{"formula": "sodium tellurate(IV)", "sg": "P21/c", "xc": "G0W0 from r2SCAN", "theoretical excess of the least direct gap over the band gap by G0W0, before the exciton [eV]": 0.06}
{"formula": "ZnInAsSe", "sg": "R3m", "xc": "r2SCAN+rVV10", "net moment [μB per atom]": 0.00}